{"formula": "orthorhombic tungsten telluride", "case": "I replacing Te (ITe) (site 3 of 4), 1 in 16", "xc": "optB88-vdW", "remark": "doubtful: it includes the strain energy of another functional's geometry", "substitution energy [eV]": 0.1}
{"formula": "SnGe2Si3N8", "sg": "Pm, No. 6", "case": "Al replacing Ge (AlGe) (site 1 of 2), 1 in 4", "xc": "PET-OMat-S (machine-learned potential)", "substitution energy [eV]": -1.7}
{"formula": "AlB2-type niobium diboride", "case": "Zr replacing Nb (ZrNb), 1 in 8", "xc": "MACE-MPA-0 (machine-learned potential)", "substitution energy [eV]": -0.9}
{"formula": "ordered WS1.5Se0.5", "sg": "P3m1, No. 156", "case": "In replacing W (InW) (next to 6 S), 1 in 8", "xc": "PBE+D3(BJ)", "substitution energy [eV]": 5.0}
{"formula": "A-lanthana", "case": "Zr replacing La (ZrLa), 1 in 12", "xc": "DFT-PBE", "remark": "doubtful", "substitution energy [eV]": 2.2}
{"formula": "Ti4GaAlC2", "sg": "P-6m2, No. 187", "case": "B replacing C (BC), 1 in 8", "xc": "DFT-PBEsol", "substitution energy [eV]": 1.6}
{"formula": "In2GaSb3", "sg": "P3m1, No. 156", "case": "Cd replacing In (CdIn) (site 1 of 2), 1 in 8", "xc": "DFT-PBEsol", "substitution energy [eV]": 0.4}
{"formula": "Sn3Se2Te", "sg": "P-3m1", "case": "Cl substituting for Te, 1 in 4", "xc": "DFT (LDA)", "remark": "doubtful", "substitution energy [eV]": -0.3}